Computed values

compound, space group, functional, bulk modulus B0 [GPa]
La2Au, Fm-3m, SevenNet-0 (machine-learned potential), 45
rhombohedral TiMoS4, "R3m, no. 160", rVV10, 52
orthorhombic Ru3Cu, "Pmmm, no. 47", PET-OMAD-S (machine-learned potential), 276
HfAl2, P6/mmm, BLYP, 99
monoclinic HfZrS3Te, "Cm, no. 8", HSE06+D3(BJ), 40
tetragonal CaPt3P, "I4mm, no. 107", PBEsol, 166
monoclinic Ag2Al2TeSe3, "C2, no. 5", PET-MAD-S 1.6+D3(BJ) (machine-learned potential), 54
monoclinic Ca4YScS6, "C2/m, no. 12", PBEsol, 74
Au2InSn2Sb, P-4m2, PBEsol, 77
SrYGa, I4/mmm, PBEsol, 35
rhombohedral Na3Ag3SbAs, "R3m, no. 160", PET-OMat-S+D3(BJ) (machine-learned potential), 34
tetragonal TiCu2Al2, "I4/mmm, no. 139", HSE06, 115